Computed values

We ran r²SCAN on HSE06 geometries on the O self-interstitial paired with the O self-interstitial in baddeleyite-type HfO2 (+1 charge state, S = 1/2, symmetry close to C1) and found that its integrated spin density summed over all Hf sites is -0.02 electrons and its integrated spin density summed over all O sites is 1.02 electrons.